Simulation summary

crystal & symmetry & case & theory & calculated bandgap energy [eV] \\
\hline
CaCo2As2 & P4/nmm & (100) surface, 6.1 Å film & DFT (PBEsol) & 0.0 \\